Crystal & Case & Theory & Remark & Thermodynamic charge-state transition energy (-2/-3) measured from the valence band top of 4H-SiC [eV] \\
\hline
C on Si's site near the interface of nitrided SiO2 on the polar faces of 4H-SiC & 1.1 Å into the 4H-SiC from interface 2, the C face, (000-1), of 4H-SiC against nitrided SiO2, at a site bonded to 2 C + 2 N & HISS & one site in one model; one charge is only metastable; the same calculation in HSE06 missed its lab check & 4.42 \\